Calculated properties

We ran r²SCAN+rVV10 on an N atom (bonded to 2 C and Sb, and to Cu of the surface; one of 2 alike) of intact adsorbed Sb(NMe2)3 on adsorbate-free Cu(111) (1.14 nm⁻² coverage) and found that its d_N-C is 1.46 angstrom, its d_N-Sb is 2.36 angstrom, its adsorbate–surface N–Cu bond length is 2.02 angstrom and its perpendicular height above the outermost heavy atom of the adsorbate-free substrate is 2.2 angstrom.
When the etch reaction LaCl3(s) + 3 H2O(g) → La(OH)3(g) + 3 HCl(g) of bulk LaCl3 crystal [P63/m] is calculated with r²SCAN+rVV10, the overall reaction energy per removed atom is 5.54 eV.
When N_O–Ga_Al in alpha-Al2O3 (energetically preferred configuration in each charge state) is calculated with DFT-HSE06 (remark: the supercell may bias an open shell's anisotropy; not checked against measurements), the slope of the defect formation energy versus biaxial strain in the (001) plane (tensile positive) for charge state 0 is -143 meV/%, the strain sensitivity of the defect formation energy under [100] uniaxial tensile stress, signed minimum over orientations (q = 0) is -75 meV/% and the dE_f/dε for uniaxial stress ∥ [100] (ε > 0 in tension, q = 0, max. over orientations) is -33 meV/%.
When interstitial C at the metastable form of the Σ5 (310)[001] symmetric tilt grain boundary in θ-CuAl2 (1 solute atom per 0.91 nm²) is calculated with DFT-r2SCAN (remark: not checked against measurements; a lower structure may exist; on the faces it's nearly two separate defects; the fracture surfaces are metastable), the solute-induced change in the work of separation per solute atom in the Rice-Wang model, lowest-energy site on either fracture surface (negative = embrittling) is -0.15 eV, the change in work of separation per unit area (solute at its most stable site on either fracture surface) is -0.03 J/m2 and the E_seg^FS (interstitial in bulk CuAl2 → lowest-energy site on either fracture surface, negative = bound) is -0.83 eV.
When a freestanding nanowire (growth direction [110], diameter 1.94 nm) of CoSi2 [Fm-3m] (wire stoichiometry Co30Si59, 89 atoms in the 1D unit cell) is calculated with PBEsol on rescaled r²SCAN geometries, the DOS at EF is 0.516 states/(eV atom).
We ran PBEsol on HSE06 geometries on Ga_Si–Be_Si in 4H-SiC (4H polytype, charge 0, spin 1/2, on the hexagonal site of Si and the hexagonal site of Si, about C1 symmetry, nucleus: C with 4 Si at 1.87 to 1.91 Å, 3.06 Å from the atom with the most spin) (remark: not fully relaxed; probably depends on the cell's size) and found that its A_iso(¹³C) is 4.49 MHz, its anisotropic ¹³C HFC A_aniso (A∥ = A_iso + 2A_aniso) is 4.62 MHz and its spin density integrated over the atom's Voronoi cell is 0.043 electrons.
We ran r²SCAN+rVV10 on zb-Al0.67Sc0.33N:Mg,Ti with Mg on 4.17% and Ti on 4.17% of cation sites (fully relaxed Al28Sc16Ti2Mg2N48 supercell, one special quasi-random structure) and found that its ECN of Al is 4.0, its average bond length lav of Al is 1.912 angstrom, its ECN of Sc is 4.0, its average bond length lav of Sc is 2.073 angstrom, its ECN of Mg is 4.0 and its average bond length lav of Mg is 2.068 angstrom.
We ran RPBE//rev-vdW-DF2 on the SiH3–Cl bond-breaking step SiH3Cl* → SiH3* + Cl* on Si-terminated TaSi2(10-12) with 7.9 CH3O nm⁻² preadsorbed (in-plane cell area 1.53 nm²) (remark: the layer has a lower arrangement that the search missed; the surface itself rearranges; the search may have missed a lower arrangement of the layer; may include a further rebuilding of the surface; any barrier to entering the layer is left out; no saddle, and the path may rise further) and found that its energy of the highest point on the proposed path relative to the gas-phase reactant is 1.32 eV.